{"formula": "Ti4V2C3N3", "sg": "#156", "case": "neutral C interstitial (C_i), vs. pure elements, 48 atoms/cell", "xc": "hybrid DFT (HSE06)", "remark": "doubtful: it includes the strain energy of another functional's geometry", "E_f [eV]": 5.4}